Computed values

Crystal & Space group & System & Method & Result \\
\hline
CaLa2Zn9 & R-3m & - & r2SCAN & field gradient Vzz (Ca) 1.20 ×10²¹ V/m²; field gradient's asymmetry (Ca) 0.00; quadrupole coupling size (Ca) 1.18 MHz; highest NQR line (Ca) 0.253 MHz; field gradient Vzz (La) -7.28 ×10²¹ V/m²; field gradient's asymmetry (La) 0.00 \\
AlZr6N4 & Cmcm & - & r2SCAN & absorption of a small sphere in water (400 to 700 nm) 19 μm²/μm³; absorption of a small sphere in water (700 to 1350 nm) 5.3 μm²/μm³ \\
Ba-Ga compound Ba₃Ga₅ & #194 & - & r2SCAN & wavelength (dip in reflectance) 740 nm; reflectance (dip in reflectance) 48 % \\
CoNiGe (cobalt nickel germanide) & #62 & - & r2SCAN & net magnetic moment 0.0 μB/atom \\
AlPSe₂S₂ & #1 & - & r²SCAN+SOC & valence spin splitting 10 meV; valence spin splitting coefficient α 0.13 eV Å; conduction spin splitting 0.00 meV \\
Na₂BaCuF₈ (sodium barium copper fluoride) & #2 & - & HSE06 & calculated least direct gap 3.57 eV \\
Ru-Rh-Pd compound RuRh₂Pd & #166 & - & r2SCAN & electrons per atom (filled shells, Ru 4d) 7.1; band centre from the Fermi level (filled shells, Ru 4d) -3.34 eV; electrons per atom (filled shells, Rh 4d) 8.1; band centre from the Fermi level (filled shells, Rh 4d) -3.04 eV; electrons per atom (filled shells, Pd 4d) 9.2; band centre from the Fermi level (filled shells, Pd 4d) -3.02 eV \\
Cs₂KTlSb₂ (cesium potassium thallium antimonide) & #72 & recoil-free γ-ray resonance absorption by antimony-121 & r²SCAN+rVV10 & isomer shift against InSb (Sb) 0.06 mm/s; quadrupole coupling (Sb) 14.28 mm/s; field gradient Vzz (Sb) -32.6 ×10²¹ V/m²; field gradient's asymmetry (Sb) 0.17 \\
CaFe₂O(BO₃)₂ & #155 & - & r²SCAN+U & bulk over shear modulus 3.72; longitudinal sound speed 6.54 km/s; transverse sound speed 2.91 km/s; mean sound speed 3.28 km/s; Debye temperature 403 K; minimum lattice thermal conductivity 1.2 W/(m K) \\
Au2SiTe3 & Imm2 & - & r²SCAN+rVV10 & volume 29 Å³/atom \\
LaRhIrGe₂ (lanthanum rhodium iridium germanide) & #129 & - & r2SCAN & nearest neighbours (Ir–Ge) 2.47 Å; nearest neighbours (Rh–Ge) 2.51 Å; nearest neighbours (La–Ge) 3.27 Å \\
Ca-Pt-Ag compound Ca₄PtAg₂ & #166 & - & r2SCAN & volume 27 Å³/atom \\